DFT results

GaP, vacancy–Cd defect pair (Vac(P)–Cd(Ga)), charge +1, spin 1/2, about Cs symmetry, nucleus: Cd with 3 P at 2.49 Å, part of the defect, 3.96 Å from the atom with the most spin; DFT-HSE06 (remark: this charge is never the stable one; the isotropic part lacks core polarization); ¹¹¹Cd principal hyperfine coupling of smallest magnitude -52.5 MHz; intermediate-magnitude principal value of the ¹¹¹Cd hyperfine tensor -52.6 MHz; largest-magnitude principal value of the ¹¹¹Cd hyperfine tensor -133 MHz